First-principles data

Compound	Symmetry	Case	Functional	Remark	E_vac − E_CBM [eV]	lab value
ordered Sn0.5Ge0.5Se	-	neutral Ge vacancy (site 1 of 2) in a sheet, simulation box of 32 atoms	HSE06	doubtful: the k-mesh, or the interpolation on it, may be too coarse	4.6	-
TlNi3O6	C2/m, monoclinic	(010) slab, 12.7 Å thin film	r2SCAN	doubtful	5.4	-
ordered Ba0.5Sr0.5O	P-6m2, hexagonal	(11-20) slab, 9.1 Å thin film	r2SCAN	-	0.9	-
Sr2Ag2ZrS5	C2/m, monoclinic	(010) slab, 5.8 Å thin film	TASK	-	3.9	-
ordered Ga0.2Al0.8As	I-4m2, tetragonal	(100) slab, 8.0 Å thin film	HSE06	-	4.0	-
Sr2CaP4	Fdd2	(010) surface, 4.3 Å film	TASK	-	0.7	-
Pb5SSe3Te	I4mm, tetragonal	(100) slab, 4.3 Å thin film	BLYP	-	3.1	-
In2GeTe	I-42d, tetragonal	(110) slab, 4.5 Å thin film	HSE06	-	3.5	-
SrSiAs2	I-42d, tetragonal	(110) slab, 12.6 Å thin film	MS2	-	2.9	-
CaSn2S5	P-1, triclinic	(010) slab, 12.8 Å thin film	vdW-DF	-	5.1	-
BaBiS2F	P4/nmm, tetragonal	(100) slab, 4.2 Å thin film	PBEsol	-	4.3	-
Ca2MgPAs	Cmc21, orthorhombic	(100) slab, 8.4 Å thin film	PBEsol	-	3.1	-
Li6S2Se	I4/mmm, tetragonal	(101) slab, 11.9 Å thin film	vdW-DF	-	1.4	-
Sn3S4Se2	R3	sheet, 3 layers	MS-PBEl	doubtful	4.8	-
InAl4P2As3	Cm, monoclinic	(010) slab, 8.0 Å thin film	PBEsol	-	4.3	-
Ag2HfCl6	-	substitutional Zn on the Ag site in a sheet, 1 of 8 replaced	HSE06	-	3.8	-
Bi5SbS3Te6	Cm	sheet, 2 layers	HISS+SOC	doubtful	5.0	-
Tl2ZrBr6	C2/m, monoclinic	(110) slab, 11.9 Å thin film	optB88-vdW	doubtful: the cells may differ in a second way, such as a distortion that only some of them made, so their differences needn't come from the stated change	4.4	-
ZrO2	C2/m	(110) surface, 9.0 Å film	HSE06	-	2.3	ZrO2 (phase not stated): electron affinity 2.5 eV
ordered W0.2Mo0.8S2	Cm, monoclinic	atomically thin sheet, 1 ML	rVV10	-	4.4	-
Bi2S3	R-3c	(0001) surface, 9.3 Å film	vdW-DF3-opt2	-	3.9	-
R-Nb2O5	C2/m, monoclinic	(010) slab, 5.7 Å thin film	r2SCAN	-	3.7	Nb2O5 (phase not stated): electron affinity 4.25 eV (from conduction band minimum versus vacuum)
InHBr	C2/m	(001) surface, 13.4 Å film	HSE03	-	2.7	-
ordered ZnS0.8Se0.2	I-4m2, tetragonal	(100) slab, 3.8 Å thin film	PBEsol	-	3.3	-